compound, method, remark, result
AlAsSb (Sb content 6.25%)/AlGaAs (Al content 37.5%) heterostructure on a (001) Al₀.₃₇₅Ga₀.₆₂₅As substrate, HSE06 with spin–orbit coupling, -, conduction band offset (Al₀.₃₇₅Ga₀.₆₂₅As relative to AlAs₀.₉₃₇₅Sb₀.₀₆₂₅) 0.222 eV; valence band offset (AlAs₀.₉₃₇₅Sb₀.₀₆₂₅ relative to Al₀.₃₇₅Ga₀.₆₂₅As) -0.202 eV; computed bandgap of AlAs₀.₉₃₇₅Sb₀.₀₆₂₅ 1.787 eV; computed bandgap of Al₀.₃₇₅Ga₀.₆₂₅As 1.807 eV
AlAs0.3125Sb0.6875/Hg0.375Zn0.625S0.25Se0.75 on InP(110), HSE06 with spin–orbit coupling, this method failed a lab check: barrier for electrons, conduction band offset (Hg₀.₃₇₅Zn₀.₆₂₅S₀.₂₅Se₀.₇₅ relative to AlAs₀.₃₁₂₅Sb₀.₆₈₇₅) -0.923 eV
InGaP (In content 31.25%)/AlGaAs (Al content 31.25%) heterostructure on a (110) GaAs substrate, HSE06 with spin–orbit coupling, -, conduction band offset (Al₀.₃₁₂₅Ga₀.₆₈₇₅As relative to In₀.₃₁₂₅Ga₀.₆₈₇₅P) 0.052 eV; valence band offset (In₀.₃₁₂₅Ga₀.₆₈₇₅P relative to Al₀.₃₁₂₅Ga₀.₆₈₇₅As) -0.257 eV; computed bandgap of In₀.₃₁₂₅Ga₀.₆₈₇₅P 1.924 eV; computed bandgap of Al₀.₃₁₂₅Ga₀.₆₈₇₅As 1.719 eV
CaZr₀.₇₅Ti₀.₂₅O₃/LaGaO₃ heterostructure on a (001) GdScO₃ substrate, a dielectric-dependent hybrid with spin–orbit coupling, this method failed a lab check: barrier for electrons, conduction band offset (LaGaO₃ relative to CaZr₀.₇₅Ti₀.₂₅O₃) 0.801 eV
GaAs0.1875Sb0.8125/Al0.1875Ga0.8125Sb on GaSb(001), HSE06 with spin–orbit coupling, -, conduction band offset (Al₀.₁₈₇₅Ga₀.₈₁₂₅Sb relative to GaAs₀.₁₈₇₅Sb₀.₈₁₂₅) 0.373 eV; valence band offset (GaAs₀.₁₈₇₅Sb₀.₈₁₂₅ relative to Al₀.₁₈₇₅Ga₀.₈₁₂₅Sb) 0.056 eV; computed bandgap of GaAs₀.₁₈₇₅Sb₀.₈₁₂₅ 0.371 eV; computed bandgap of Al₀.₁₈₇₅Ga₀.₈₁₂₅Sb 0.800 eV
Hg₀.₅Cd₀.₅S₀.₉₃₇₅Se₀.₀₆₂₅/Zn₀.₂₅Cd₀.₀₆₂₅Mg₀.₆₈₇₅Se heterostructure on a (001) InP substrate, HSE06 with spin–orbit coupling, -, conduction band offset (Zn₀.₂₅Cd₀.₀₆₂₅Mg₀.₆₈₇₅Se relative to Hg₀.₅Cd₀.₅S₀.₉₃₇₅Se₀.₀₆₂₅) 1.482 eV; valence band offset (Hg₀.₅Cd₀.₅S₀.₉₃₇₅Se₀.₀₆₂₅ relative to Zn₀.₂₅Cd₀.₀₆₂₅Mg₀.₆₈₇₅Se) 0.373 eV; computed bandgap of Hg₀.₅Cd₀.₅S₀.₉₃₇₅Se₀.₀₆₂₅ 1.117 eV; computed bandgap of Zn₀.₂₅Cd₀.₀₆₂₅Mg₀.₆₈₇₅Se 2.972 eV
InGaSb (In content 12.5%)/Zn₀.₆₂₅Cd₀.₃₇₅S₀.₂₅Te₀.₇₅ heterostructure on a (110) GaSb substrate, HSE06 with spin–orbit coupling, this method failed a lab check: barrier for electrons, conduction band offset (Zn₀.₆₂₅Cd₀.₃₇₅S₀.₂₅Te₀.₇₅ relative to In₀.₁₂₅Ga₀.₈₇₅Sb) 0.019 eV
PbTiO₃/BiScO₃ heterostructure on a (001) PbTiO₃ substrate, a dielectric-dependent hybrid with spin–orbit coupling, this method failed a lab check: barrier for electrons, conduction band offset (BiScO₃ relative to PbTiO₃) 1.138 eV
InAsP (P content 56.25%)/Hg₀.₃₁₂₅Cd₀.₂₅Mg₀.₄₃₇₅S₀.₇₅Se₀.₂₅ heterostructure on a (110) InP substrate, HSE06 with spin–orbit coupling, this method failed a lab check: barrier for electrons, conduction band offset (Hg₀.₃₁₂₅Cd₀.₂₅Mg₀.₄₃₇₅S₀.₇₅Se₀.₂₅ relative to InAs₀.₄₃₇₅P₀.₅₆₂₅) -0.074 eV
InAlAs (In content 56.25%)/InGaP (In content 81.25%) heterostructure on a (001) InP substrate, HSE06 with spin–orbit coupling, -, conduction band offset (In₀.₈₁₂₅Ga₀.₁₈₇₅P relative to In₀.₅₆₂₅Al₀.₄₃₇₅As) -0.078 eV; valence band offset (In₀.₅₆₂₅Al₀.₄₃₇₅As relative to In₀.₈₁₂₅Ga₀.₁₈₇₅P) 0.153 eV; computed bandgap of In₀.₅₆₂₅Al₀.₄₃₇₅As 1.293 eV; computed bandgap of In₀.₈₁₂₅Ga₀.₁₈₇₅P 1.368 eV
InP/In₀.₃₁₂₅Al₀.₁₈₇₅Ga₀.₅As heterostructure on a (110) InP substrate, HSE06 with spin–orbit coupling, -, conduction band offset (In₀.₃₁₂₅Al₀.₁₈₇₅Ga₀.₅As relative to InP) -0.092 eV; valence band offset (InP relative to In₀.₃₁₂₅Al₀.₁₈₇₅Ga₀.₅As) -0.401 eV; computed bandgap of InP 1.384 eV; computed bandgap of In₀.₃₁₂₅Al₀.₁₈₇₅Ga₀.₅As 0.891 eV
Al₀.₆₈₇₅Ga₀.₃₁₂₅As₀.₅Sb₀.₅/InAlAs (In content 75%) heterostructure on a (001) InP substrate, HSE06 with spin–orbit coupling, -, conduction band offset (In₀.₇₅Al₀.₂₅As relative to Al₀.₆₈₇₅Ga₀.₃₁₂₅As₀.₅Sb₀.₅) -0.865 eV; valence band offset (Al₀.₆₈₇₅Ga₀.₃₁₂₅As₀.₅Sb₀.₅ relative to In₀.₇₅Al₀.₂₅As) 0.182 eV; computed bandgap of Al₀.₆₈₇₅Ga₀.₃₁₂₅As₀.₅Sb₀.₅ 1.562 eV; computed bandgap of In₀.₇₅Al₀.₂₅As 0.878 eV
CdS/MgSe heterostructure on a (110) InP substrate, HSE06 with spin–orbit coupling, -, conduction band offset (MgSe relative to CdS) 1.216 eV; valence band offset (CdS relative to MgSe) 0.231 eV; computed bandgap of CdS 2.087 eV; computed bandgap of MgSe 3.533 eV
InAs0.375P0.625/In0.8125Ga0.1875As on GaSb(001), HSE06 with spin–orbit coupling, -, conduction band offset (In₀.₈₁₂₅Ga₀.₁₈₇₅As relative to InAs₀.₃₇₅P₀.₆₂₅) -0.273 eV; valence band offset (InAs₀.₃₇₅P₀.₆₂₅ relative to In₀.₈₁₂₅Ga₀.₁₈₇₅As) -0.189 eV; computed bandgap of InAs₀.₃₇₅P₀.₆₂₅ 0.684 eV; computed bandgap of In₀.₈₁₂₅Ga₀.₁₈₇₅As 0.221 eV
InGaP (In content 31.25%)/In₀.₅Al₀.₅As₀.₁₂₅P₀.₈₇₅ heterostructure on a (001) GaAs substrate, HSE06 with spin–orbit coupling, -, conduction band offset (In₀.₅Al₀.₅As₀.₁₂₅P₀.₈₇₅ relative to In₀.₃₁₂₅Ga₀.₆₈₇₅P) -0.030 eV; valence band offset (In₀.₃₁₂₅Ga₀.₆₈₇₅P relative to In₀.₅Al₀.₅As₀.₁₂₅P₀.₈₇₅) 0.226 eV; computed bandgap of In₀.₃₁₂₅Ga₀.₆₈₇₅P 1.960 eV; computed bandgap of In₀.₅Al₀.₅As₀.₁₂₅P₀.₈₇₅ 2.156 eV
Si0.375Ge0.625/Si0.1875Ge0.8125 on Si0.75Ge0.25(001), HSE06 with spin–orbit coupling, -, conduction band offset (Si₀.₁₈₇₅Ge₀.₈₁₂₅ relative to Si₀.₃₇₅Ge₀.₆₂₅) 0.073 eV; valence band offset (Si₀.₃₇₅Ge₀.₆₂₅ relative to Si₀.₁₈₇₅Ge₀.₈₁₂₅) -0.195 eV; computed bandgap of Si₀.₃₇₅Ge₀.₆₂₅ 0.814 eV; computed bandgap of Si₀.₁₈₇₅Ge₀.₈₁₂₅ 0.692 eV